v2-sregTM predicts that orthorhombic Ba2Au (Cmce) has a DOS near EF (about ±0.2 eV) of 0.938 states/eV per atom.
PBEsol gives rhombohedral LiLuTe2 (R-3m) a single-crystal elastic constant C13 of 20.08 GPa, a single-crystal elastic constant C33 of 58.82 GPa, a single-crystal elastic constant C44 of 20.68 GPa, a Poisson's ratio (Voigt–Reuss–Hill average) of 0.234, a longitudinal wave speed cL in a polycrystal of 3.178 km/s and an aggregate shear-wave velocity VS of 1.872 km/s.
PBEsol predicts that orthorhombic PbCd3Se3Te (Pmm2) (ε_biax = -1.5% in the (010) plane) (remark: without LO-TO splitting) has a highest phonon wavenumber at q = 0 (without LO–TO splitting) of 184 1/cm.
PBEsol gives cubic FeTaF6 (Fm-3m) (+2% strain along [001], no Poisson relaxation) a theoretical energy gap of 0.0 eV.